r2SCAN gives a 2D sheet of VSe₂ (vanadium diselenide) (ε_biax = +0.5% in plane) (remark: not the ground state; doubtful) a magnetization M of 0.4 Bohr magnetons per atom. revPBE gives hexagonal CdS (cadmium sulfide) (P6₃mc) ((101̄0)-plane biaxial strain: +1%) a hole conductivity effective mass (directional harmonic mean) of 0.348 m_e. In the lab, unstrained CdS (phase not stated) shows a hole mass of 0.8 m_e (weighted average). PBEsol predicts that monoclinic HfCoNi₂Si₄ (Pm) has an a-axis lattice constant of 5.251 Å, a lattice parameter b of 3.658 Å, a unit-cell edge length c of 5.469 Å, a ρ_calc of 7.550 g cm⁻³, an average nearest-neighbor distance of 2.319 Å and a β (conventional cell) of 102.0 °. PBE predicts that hexagonal Ti₄GaC₂Bi (P6̄m2) has a heat of formation of -0.7 eV/atom. PBEsol predicts that Hf3Si3N8 (R3) has a calculated electronic band gap of 2.7 eV. GLLB-SC gives tetragonal germanium dioxide a calculated electronic band gap of 3.8 eV. In the lab, it shows a band gap of 4.68 eV (rutile). PET-OMAD-S (machine-learned potential) predicts that hexagonal TaVN₂ (P6̄) has a G_Hill of 163.0 GPa, a Young's modulus E in the Hill approximation of 413.5 GPa, an elastic stiffness coefficient c11 of 484.1 GPa, an elastic stiffness coefficient c12 of 231.9 GPa, an elastic stiffness coefficient c13 of 152.2 GPa and an elastic stiffness coefficient c33 of 640.1 GPa. PBEsol predicts that trigonal InGa₅N₆ (P3m1) has a heat of formation of -0.5 eV/atom. PBE gives BaCaTi2O6 (P4mm) an average volume per atom of 13 Å³ per atom. HSE06 gives tetragonal lead titanate ((110)-plane biaxial strain: -1%) a calculated minimum direct band gap of 3.631 eV. TPSS gives monoclinic LiO₃Cl (P2₁/m) (remark: doubtful) a hole conductivity effective mass (directional harmonic mean) of 2.896 m_e. PBE predicts that trigonal Cd₂Zn₂S₃Se (P3m1) has an average electron effective mass of 0.13 m_e.